bixbyite O3Y2, substitutional Co impurity at the Y site (Co_Y), Y sublattice position coordinated by 6 O atoms, mean separation 2.28 Å, total spin magnetization 5 μB (charge state +3), 6 μB (charge state +2) by HSE06 (remark: the same atoms are lower as another defect; may be a broken-symmetry spin state; the spin is unsure; the carrier changes its orbital on the way; the host also self-traps holes; from an extrapolated curve; such barriers missed their lab check, and real ones can be far lower) => hole capture barrier from Marcus theory (initial charge state +2) 0.16 eV
H2O2(ads) → OOH(ads) + H(ads) on Ir(111) at a CH2CHCH2 precoverage of 2.9 nm⁻², 1.03 nm² of surface per periodic cell by RPBE//rev-vdW-DF2 (remark: any barrier to entering the layer is left out) => transition-state energy referenced to the vapour-phase reactant 1.07 eV
zincblende GaP, defect pair of a substitutional N impurity at the P site and H at an interstitial site (N_P–H_i), charge 0, spin 1/2, about C3v symmetry, nucleus: P with 4 Ga at 2.36 Å, 4.32 Å from the atom with the most spin, mean of 3 alike by PBEsol on HSE06 geometries => site spin magnetisation (Voronoi-cell integration) 0.000 electrons
amorphous indium-zinc oxide (1:1 In:Zn), O atom (bonded to 3 In at 2.08 to 2.12 Å), pristine structure from quench run 5 by HSE06 on r2SCAN geometries (remark: such values missed their lab check; a learned potential made the glass) => ¹⁷O quadrupole coupling constant (C_Q) 6.55 MHz
amorphous 3:2:1 indium-gallium-zinc oxide, Zn atom (bonded to 4 O; to 5 O without the defect; 2.12 Å from the defect) at an O vacancy holding one H (charge +1; as H on metal; the missing O was bonded to 2 In, 1 Ga and 1 Zn; nearest metals Ga at 1.8 Å, Zn at 2.1 Å, In at 2.2 Å, In at 2.5 Å and In at 3.4 Å) by r²SCAN (remark: such values missed their lab check; a learned potential made the glass) => C_Q (e²qQ/h) of ⁶⁷Zn 18.0 MHz, asymmetry parameter of the nuclear quadrupole interaction 0.63
amorphous indium-gallium oxide (1:1 In:Ga), O atom (bonded to 2 In and 1 Ga; 3.72 Å from the defect) at an O vacancy holding one H (charge -1; as H on metal; the missing O was bonded to 3 In and 1 Ga; nearest metals In at 1.6 Å, Ga at 1.7 Å, In at 2.4 Å, In at 2.4 Å and Ga at 3.6 Å) by LAK on r2SCAN geometries (remark: such values missed their lab check; a learned potential made the glass; metals trap two of the electrons, and in HSE06 such forms are almost never as stable as charge +1) => ¹⁷O quadrupole coupling constant (C_Q) 4.18 MHz
α-cristobalite SiO2(101) surface with 4.9 single silanol groups/nm², reaction Ge-O-H* + InMe3 → Ge-O-InMe2* + CH4 (next cycle's ligand exchange; following O-H* + GeCl4 → O-GeCl3* + HCl and then O-GeCl3* + H2O → O-GeCl2(OH)* + HCl and then O-GeCl2(OH)* + H2O → O-GeCl(OH)2* + HCl and then O-GeCl(OH)2* + H2O → O-Ge(OH)3* + HCl; the grafted Ge is bonded to one O of the surface), calculated in a cell of 1.63 square nanometers by r2SCAN+rVV10 (remark: charges from the smooth valence density) => Bader partial charge q of the O reaction center in the transition state -1.29 e, Bader partial charge q of the H reaction center in the transition state 0.54 e, Bader partial charge q of the In reaction center in the transition state 1.34 e, Bader partial charge q of the C reaction center in the transition state -0.39 e
antipolar orthorhombic Pbca ZrO2 with 1.56% uncompensated O vacancies on the O sites, coherent with the polar phase's (111) plane at +2% biaxial strain, in its own energetically preferred orientation, Zr32O63 simulation cell by PBEsol (remark: not checked against measurements) => smallest of the three pseudocubic lattice parameters 5.077 Å, intermediate axis length of the pseudocubic unit cell 5.098 Å, longest pseudocubic lattice parameter 5.293 Å
uncoated TiN(100) substrate, ordered monolayer of C6H6O (R-OH → RO* + ½ H2, R = phenyl), molecules packed at 3.2 per nm², 2 to a cell by BEEF-vdW on rev-vdW-DF2 geometries (remark: this kind of calculation missed its lab check; such changes were mostly too negative; a ring has leant over, and binds through its carbons) => Φ_coated − Φ_uncoated 1.01 eV
bixbyite In2O3, defect pair of a substitutional Al impurity at the In site and a substitutional Ga impurity at the In site (Al_In–Ga_In), charge +1, spin 1/2, on the In site with 6 O at a mean 2.18 Å and the In site with 6 O at a mean 2.19 Å, about C1 symmetry, nucleus: In with 6 O at 2.12 to 2.35 Å, 2.35 Å from the atom with the most spin by PBEsol on HSE06 geometries => e²Qq/h of ¹¹⁵In 158 MHz, site spin magnetisation (Voronoi-cell integration) -0.004 electrons
zircon-type O4SiZr, substitutional vanadium impurity at the Si site by HSE06 (remark: this method missed its lab check on levels) => ZPL energy for electron capture by the +1 charge state 3.27 eV, relaxation energy for electron capture in charge state +1 1.10 eV, mean phonon energy of the q → q − 1 electron-capture transition with q = +1 98 meV, Huang–Rhys factor (lower bound) for electron capture in the +1 charge state 11.3, classical ΔE_b for nonradiative electron capture at charge +1 1.07 eV, luminescence band maximum for radiative capture of an electron by the defect with charge +1 2.17 eV
the gas-phase reaction MoH2Cp2 + cyclo[NHSiH2NHSiH2] → MoH(NHSiH2NHSiH3)Cp2, second reactant: a molecular model of a silazane ring of two Si; surface modeled: silicon nitride by ωB97X-D3(BJ) => Hirshfeld charge on Mo in the product 0.49 e, Hirshfeld partial charge on Si at the reaction center of the product 0.33 e